Task: estimate the HSE06 result for Ni substituting for Zn in LiNbO3-type ZnGeO3 (R3c) (1 in 8).
Answer: theoretical width of the largest electronic gap close to E$_{F}$ 3.394 eV, theoretical HOMO-LUMO energy gap ΔE$_{HL}$ 3.394 eV, total magnetization of the cell 2 Bohr magnetons and largest on-site spin moment 1.731 Bohr magnetons